First-principles data

compound; case; functional; remark; result
gaseous SiF2Cl2; name: dichlorodifluorosilane; binary-encounter-Bethe (BEB) theory on G0W0 levels//ωB97X-D3(BJ); not checked against measurements; "electron-impact ionization rate coefficient (Maxwellian electrons, kT = 2 eV) 7.5e-17 m³/s; electron-impact ionization rate coefficient (Maxwellian electrons, kT = 3 eV) 9.6e-16 m³/s; electron-impact ionization rate coefficient (Maxwellian electrons, kT = 5 eV) 8.8e-15 m³/s; electron-impact ionization rate coefficient (Maxwellian electrons, kT = 10 eV) 5.8e-14 m³/s"
gaseous Rh(dmae)2; name: bis(2-dimethylaminoethoxo)rhodium; binary-encounter-Bethe (BEB) theory on G0W0 levels//ωB97X-D3(BJ); not checked against measurements; "electron-impact ionization rate coefficient (Maxwellian electrons, kT = 2 eV) 2.3e-15 m³/s; electron-impact ionization rate coefficient (Maxwellian electrons, kT = 3 eV) 1.3e-14 m³/s; electron-impact ionization rate coefficient (Maxwellian electrons, kT = 5 eV) 6.7e-14 m³/s; electron-impact ionization rate coefficient (Maxwellian electrons, kT = 10 eV) 3e-13 m³/s"
gaseous Cu(CO); name: carbonylcopper; binary-encounter-Bethe (BEB) theory on G0W0 levels//ωB97X-D3(BJ); not checked against measurements; "electron-impact ionization rate coefficient (Maxwellian electrons, kT = 2 eV) 8.4e-16 m³/s; electron-impact ionization rate coefficient (Maxwellian electrons, kT = 3 eV) 3.8e-15 m³/s; electron-impact ionization rate coefficient (Maxwellian electrons, kT = 5 eV) 1.6e-14 m³/s; electron-impact ionization rate coefficient (Maxwellian electrons, kT = 10 eV) 6e-14 m³/s"
gaseous W(C2H4)(CO)4; name: tetracarbonyl(ethylene)tungsten; binary-encounter-Bethe (BEB) theory on G0W0 levels//ωB97X-D3(BJ); not checked against measurements; "electron-impact ionization rate coefficient (Maxwellian electrons, kT = 2 eV) 1.2e-15 m³/s; electron-impact ionization rate coefficient (Maxwellian electrons, kT = 3 eV) 6.7e-15 m³/s; electron-impact ionization rate coefficient (Maxwellian electrons, kT = 5 eV) 3.5e-14 m³/s; electron-impact ionization rate coefficient (Maxwellian electrons, kT = 10 eV) 1.7e-13 m³/s"
gaseous MoFCl2; name: dichlorofluoromolybdenum; binary-encounter-Bethe (BEB) theory on G0W0 levels//ωB97X-D3(BJ); not checked against measurements; "electron-impact ionization rate coefficient (Maxwellian electrons, kT = 2 eV) 2.8e-16 m³/s; electron-impact ionization rate coefficient (Maxwellian electrons, kT = 3 eV) 2.4e-15 m³/s; electron-impact ionization rate coefficient (Maxwellian electrons, kT = 5 eV) 1.7e-14 m³/s; electron-impact ionization rate coefficient (Maxwellian electrons, kT = 10 eV) 8.8e-14 m³/s"
gaseous TaF3; name: tantalum trifluoride; binary-encounter-Bethe (BEB) theory on G0W0 levels//ωB97X-D3(BJ); not checked against measurements; "electron-impact ionization rate coefficient (Maxwellian electrons, kT = 2 eV) 5.2e-16 m³/s; electron-impact ionization rate coefficient (Maxwellian electrons, kT = 3 eV) 2.7e-15 m³/s; electron-impact ionization rate coefficient (Maxwellian electrons, kT = 5 eV) 1.3e-14 m³/s; electron-impact ionization rate coefficient (Maxwellian electrons, kT = 10 eV) 5.6e-14 m³/s"
gaseous Ti(NH2)3(NMe2); name: triamido(dimethylamido)titanium; binary-encounter-Bethe (BEB) theory on G0W0 levels//ωB97X-D3(BJ); not checked against measurements; "electron-impact ionization rate coefficient (Maxwellian electrons, kT = 2 eV) 9.2e-16 m³/s; electron-impact ionization rate coefficient (Maxwellian electrons, kT = 3 eV) 6.2e-15 m³/s; electron-impact ionization rate coefficient (Maxwellian electrons, kT = 5 eV) 3.5e-14 m³/s; electron-impact ionization rate coefficient (Maxwellian electrons, kT = 10 eV) 1.6e-13 m³/s"
gaseous LaMe3; name: trimethyllanthanum; binary-encounter-Bethe (BEB) theory on G0W0 levels//ωB97X-D3(BJ); not checked against measurements; "electron-impact ionization rate coefficient (Maxwellian electrons, kT = 2 eV) 1.3e-15 m³/s; electron-impact ionization rate coefficient (Maxwellian electrons, kT = 3 eV) 7.6e-15 m³/s; electron-impact ionization rate coefficient (Maxwellian electrons, kT = 5 eV) 3.7e-14 m³/s; electron-impact ionization rate coefficient (Maxwellian electrons, kT = 10 eV) 1.6e-13 m³/s"
gaseous Nb(NtBu)Br2; name: dibromo(tert-butylimido)niobium; binary-encounter-Bethe (BEB) theory on G0W0 levels//ωB97X-D3(BJ); not checked against measurements; "electron-impact ionization rate coefficient (Maxwellian electrons, kT = 2 eV) 8.7e-16 m³/s; electron-impact ionization rate coefficient (Maxwellian electrons, kT = 3 eV) 6.8e-15 m³/s; electron-impact ionization rate coefficient (Maxwellian electrons, kT = 5 eV) 4.2e-14 m³/s; electron-impact ionization rate coefficient (Maxwellian electrons, kT = 10 eV) 2.1e-13 m³/s"
gaseous TaCl5(NMe3); name: pentachloro(trimethylamine)tantalum; binary-encounter-Bethe (BEB) theory on G0W0 levels//ωB97X-D3(BJ); not checked against measurements; "electron-impact ionization rate coefficient (Maxwellian electrons, kT = 2 eV) 6.3e-16 m³/s; electron-impact ionization rate coefficient (Maxwellian electrons, kT = 3 eV) 6e-15 m³/s; electron-impact ionization rate coefficient (Maxwellian electrons, kT = 5 eV) 4.3e-14 m³/s; electron-impact ionization rate coefficient (Maxwellian electrons, kT = 10 eV) 2.3e-13 m³/s"
gaseous NI; name: nitrogen monoiodide; binary-encounter-Bethe (BEB) theory on G0W0 levels//ωB97X-D3(BJ); not checked against measurements; "electron-impact ionization rate coefficient (Maxwellian electrons, kT = 2 eV) 2.1e-16 m³/s; electron-impact ionization rate coefficient (Maxwellian electrons, kT = 3 eV) 1.8e-15 m³/s; electron-impact ionization rate coefficient (Maxwellian electrons, kT = 5 eV) 1.1e-14 m³/s; electron-impact ionization rate coefficient (Maxwellian electrons, kT = 10 eV) 5.3e-14 m³/s"
gaseous Pt(C2Me2)(CO)2; name: (2-butyne)dicarbonylplatinum; binary-encounter-Bethe (BEB) theory on G0W0 levels//ωB97X-D3(BJ); not checked against measurements; "electron-impact ionization rate coefficient (Maxwellian electrons, kT = 2 eV) 8.7e-16 m³/s; electron-impact ionization rate coefficient (Maxwellian electrons, kT = 3 eV) 6e-15 m³/s; electron-impact ionization rate coefficient (Maxwellian electrons, kT = 5 eV) 3.4e-14 m³/s; electron-impact ionization rate coefficient (Maxwellian electrons, kT = 10 eV) 1.7e-13 m³/s"
gaseous In(NH2)(NHtBu)2; name: amidobis(tert-butylamido)indium; binary-encounter-Bethe (BEB) theory on G0W0 levels//ωB97X-D3(BJ); not checked against measurements; "electron-impact ionization rate coefficient (Maxwellian electrons, kT = 2 eV) 1.1e-15 m³/s; electron-impact ionization rate coefficient (Maxwellian electrons, kT = 3 eV) 8.1e-15 m³/s; electron-impact ionization rate coefficient (Maxwellian electrons, kT = 5 eV) 5e-14 m³/s; electron-impact ionization rate coefficient (Maxwellian electrons, kT = 10 eV) 2.5e-13 m³/s"
gaseous Te(SiMe3)F; name: fluoro(trimethylsilyl)tellurium; binary-encounter-Bethe (BEB) theory on G0W0 levels//ωB97X-D3(BJ); not checked against measurements; "electron-impact ionization rate coefficient (Maxwellian electrons, kT = 2 eV) 8.2e-16 m³/s; electron-impact ionization rate coefficient (Maxwellian electrons, kT = 3 eV) 5.4e-15 m³/s; electron-impact ionization rate coefficient (Maxwellian electrons, kT = 5 eV) 3e-14 m³/s; electron-impact ionization rate coefficient (Maxwellian electrons, kT = 10 eV) 1.4e-13 m³/s"
gaseous SnCl3(O2CH); name: trichloro(formato)tin; binary-encounter-Bethe (BEB) theory on G0W0 levels//ωB97X-D3(BJ); not checked against measurements; "electron-impact ionization rate coefficient (Maxwellian electrons, kT = 2 eV) 2.3e-16 m³/s; electron-impact ionization rate coefficient (Maxwellian electrons, kT = 3 eV) 2.5e-15 m³/s; electron-impact ionization rate coefficient (Maxwellian electrons, kT = 5 eV) 2e-14 m³/s; electron-impact ionization rate coefficient (Maxwellian electrons, kT = 10 eV) 1.1e-13 m³/s"
gaseous Zr(OEt); name: ethoxozirconium; binary-encounter-Bethe (BEB) theory on G0W0 levels//ωB97X-D3(BJ); not checked against measurements; "electron-impact ionization rate coefficient (Maxwellian electrons, kT = 2 eV) 3.7e-15 m³/s; electron-impact ionization rate coefficient (Maxwellian electrons, kT = 3 eV) 1.4e-14 m³/s; electron-impact ionization rate coefficient (Maxwellian electrons, kT = 5 eV) 4.8e-14 m³/s; electron-impact ionization rate coefficient (Maxwellian electrons, kT = 10 eV) 1.5e-13 m³/s"
gaseous Ti(SiH3)4; name: tetrakis(silyl)titanium; binary-encounter-Bethe (BEB) theory on G0W0 levels//ωB97X-D3(BJ); not checked against measurements; "electron-impact ionization rate coefficient (Maxwellian electrons, kT = 2 eV) 9.5e-16 m³/s; electron-impact ionization rate coefficient (Maxwellian electrons, kT = 3 eV) 7.1e-15 m³/s; electron-impact ionization rate coefficient (Maxwellian electrons, kT = 5 eV) 4.3e-14 m³/s; electron-impact ionization rate coefficient (Maxwellian electrons, kT = 10 eV) 2e-13 m³/s"
gaseous OsMe3; name: trimethylosmium; binary-encounter-Bethe (BEB) theory on G0W0 levels//ωB97X-D3(BJ); not checked against measurements; "electron-impact ionization rate coefficient (Maxwellian electrons, kT = 2 eV) 1.4e-15 m³/s; electron-impact ionization rate coefficient (Maxwellian electrons, kT = 3 eV) 7.7e-15 m³/s; electron-impact ionization rate coefficient (Maxwellian electrons, kT = 5 eV) 3.7e-14 m³/s; electron-impact ionization rate coefficient (Maxwellian electrons, kT = 10 eV) 1.6e-13 m³/s"
gaseous TeH(SMe); name: hydrido(methanethiolato)tellurium; binary-encounter-Bethe (BEB) theory on G0W0 levels//ωB97X-D3(BJ); not checked against measurements; "electron-impact ionization rate coefficient (Maxwellian electrons, kT = 2 eV) 8.6e-16 m³/s; electron-impact ionization rate coefficient (Maxwellian electrons, kT = 3 eV) 5.4e-15 m³/s; electron-impact ionization rate coefficient (Maxwellian electrons, kT = 5 eV) 2.8e-14 m³/s; electron-impact ionization rate coefficient (Maxwellian electrons, kT = 10 eV) 1.2e-13 m³/s"
gaseous SiMe3(OAc); name: (acetato)trimethylsilane; binary-encounter-Bethe (BEB) theory on Hartree-Fock orbitals with an ωB97M-V threshold; not checked against measurements; "electron-impact ionization rate coefficient (Maxwellian electrons, kT = 2 eV) 2.1e-16 m³/s; electron-impact ionization rate coefficient (Maxwellian electrons, kT = 3 eV) 2.2e-15 m³/s"
gaseous RuF3(NH2); name: amidotrifluororuthenium; binary-encounter-Bethe (BEB) theory on G0W0 levels//ωB97X-D3(BJ); "not checked against measurements; a ground state's spin is unsure"; "electron-impact ionization rate coefficient (Maxwellian electrons, kT = 2 eV) 9.7e-17 m³/s; electron-impact ionization rate coefficient (Maxwellian electrons, kT = 3 eV) 1.1e-15 m³/s; electron-impact ionization rate coefficient (Maxwellian electrons, kT = 5 eV) 9.3e-15 m³/s; electron-impact ionization rate coefficient (Maxwellian electrons, kT = 10 eV) 6e-14 m³/s"
gaseous WH4; name: tungsten tetrahydride; binary-encounter-Bethe (BEB) theory on G0W0 levels//ωB97X-D3(BJ); not checked against measurements; "electron-impact ionization rate coefficient (Maxwellian electrons, kT = 2 eV) 3.4e-16 m³/s; electron-impact ionization rate coefficient (Maxwellian electrons, kT = 3 eV) 2.5e-15 m³/s; electron-impact ionization rate coefficient (Maxwellian electrons, kT = 5 eV) 1.5e-14 m³/s; electron-impact ionization rate coefficient (Maxwellian electrons, kT = 10 eV) 6.8e-14 m³/s"
gaseous Ir(O2CH)2; name: bis(formato)iridium; binary-encounter-Bethe (BEB) theory on G0W0 levels//ωB97X-D3(BJ); not checked against measurements; "electron-impact ionization rate coefficient (Maxwellian electrons, kT = 2 eV) 5.5e-16 m³/s; electron-impact ionization rate coefficient (Maxwellian electrons, kT = 3 eV) 3.8e-15 m³/s; electron-impact ionization rate coefficient (Maxwellian electrons, kT = 5 eV) 2.3e-14 m³/s; electron-impact ionization rate coefficient (Maxwellian electrons, kT = 10 eV) 1.1e-13 m³/s"
gaseous MoO(OEt); name: ethoxooxomolybdenum; binary-encounter-Bethe (BEB) theory on G0W0 levels//ωB97X-D3(BJ); not checked against measurements; "electron-impact ionization rate coefficient (Maxwellian electrons, kT = 2 eV) 5.6e-16 m³/s; electron-impact ionization rate coefficient (Maxwellian electrons, kT = 3 eV) 3.7e-15 m³/s; electron-impact ionization rate coefficient (Maxwellian electrons, kT = 5 eV) 2.1e-14 m³/s; electron-impact ionization rate coefficient (Maxwellian electrons, kT = 10 eV) 1e-13 m³/s"